Calculated properties

Formula  Symmetry  Case  Method  Result
GaCuPdCa  #160  Pd_Ca⁰ center, 32-atom supercell, referenced to the pure elements  r²SCAN  defect formation energy 2.14 eV
Al3Rh2Nb  #123  Zn_Al center (8-fold site), substituted fraction x = 1/12  HSE06  substitution energy 1.04 eV